First-principles data

crystal, system, method, remark, result
"(0001)-oriented α-Al₂O₃ with a hydroxylated surface, 15.3 bridge-bonded OH per nm²", "reaction O-H* + SiPh(OMe)3 → O-SiPh(OMe)2* + MeOH (first ligand exchange), 1.37 nm² cell", HSE06-D3(BJ)//r²SCAN+rVV10, r2SCAN+rVV10 missed its lab check on barriers; a higher saddle may lie on the way, "activation barrier (from the adsorbed state) 1.36 eV; transition-state energy (relative to the separated reactants) 0.10 eV; reverse barrier (from the adsorbed products) 1.63 eV; overall barrier (largest rise from any state to a later one, desorption included) 1.36 eV"
H-decorated C_Si near the (001) Si–SiO₂ interface, 3.8 Å into the Si from interface 1, HISS, one site in one model; one charge is only metastable; the same calculation in HSE06 missed its lab check, transition level above valence band of Si (+1/0) -0.04 eV
rearranged form of bare β-Ga2O3(010), "recoil ejection of O from the surface, kick along the outward normal to the O atom, which has 2 O-Ga bonds to the surface and is outermost, 1.37 nm² cell at 0 K, one trajectory after a recoil of 8.276 eV", r²SCAN molecular dynamics, -, magnetic moment within the O's atomic spheres (at 5.54 fs) 0.00 μB; magnetic moment within the O's atomic spheres (at 11.92 fs) 0.00 μB; magnetic moment within the O's atomic spheres (at 19.72 fs) 1.06 μB; magnetic moment within the O's atomic spheres (at 28.7 fs) 1.17 μB; magnetic moment within the O's atomic spheres (at 40.56 fs) 1.29 μB; magnetic moment within the O's atomic spheres (at 53.91 fs) 1.38 μB
ligand-transfer intermediate in the gas-phase reaction Ta(CH₃O)₅ + AlH₃ → TaH(CH₃O)₄ + AlH₂(CH₃O), "singlet, with both the old and the new bonds", ωB97X-D3(BJ), -, entropy at 298 K and 1 bar relative to the separated reactants -166.7 J/(mol K); Ta-Al distance (additional bond between the two reactants) 2.95 Å; Ta-Al Mayer bond order (additional bond between the two reactants) 0.22; total Hirshfeld charge on the first reactant's atoms 0.12 e